DFT results

Crystal, Space group, Theory, Energy of formation [eV/atom], observed
Am(HF)(BF4)2F, "P2_1/m, no. 11", DFT-r2SCAN, -3.1, -
Pd3Au2Sb, "Cmmm, no. 65", DFT-r2SCAN, -0.2, -
Ag3In3SnS8, R-3m, DFT-r2SCAN, -0.5, -
NaTiO2, "C2/m, no. 12", r2SCAN+U, -2.7, -
Na2AgCdCl5, "Cmc2_1, no. 36", r2SCAN+rVV10, -1.5, -
Sr2SiO4, "P2_1/m, no. 11", DFT-r2SCAN, -3.2, Sr2SiO4 (phase not stated): formation enthalpy -2304.5 kJ/mol (298 K)
La2Rh4AlGe3, "P-4m2, no. 115", DFT-r2SCAN, -1.0, -
ordered K0.5Na0.5GaI2, "P2/m, no. 10", r2SCAN+rVV10, -0.9, -
Ba5Bi3O11, "Amm2, no. 38", DFT-r2SCAN, -2.1, -
LaPd2InGa2, "P-3m1, no. 164", DFT-r2SCAN, -0.7, -
Cu3MnTe4, "P-43m, no. 215", r2SCAN+rVV10, -0.2, -
Ba5Y8Zn4O21, "I4/m, no. 87", DFT-r2SCAN, -3.2, -
VPd2Pt9, "P4/mmm, no. 123", DFT-r2SCAN, -0.2, -
RhIr(BO3)2, R-3, DFT-r2SCAN, -1.7, -
Cs2MgVF6, "Fm-3m, no. 225", r2SCAN+U, -3.3, -
W2MoTe2Se4, P3m1, r2SCAN+rVV10, -0.4, -
Ba2Au5In3, "P-4m2, no. 115", DFT-r2SCAN, -0.6, -
Ti3Ta2Nb7, "Immm, no. 71", DFT-r2SCAN, 0.0, -
Rb4Ce3InSe8, "R-3m, no. 166", r2SCAN+rVV10, -1.7, -
Y3Zn4Ga4, "Immm, no. 71", DFT-r2SCAN, -0.6, -
TbBi2O4Cl, "P4/mmm, no. 123", DFT-r2SCAN, -2.2, -
Ca2NiIrO6, C2/m, r2SCAN+U, -2.0, -
C7H12Cl6N6O6, C2, r2SCAN+rVV10, -0.6, -
InSnF3, "Cmcm, no. 63", r2SCAN+rVV10, -2.2, -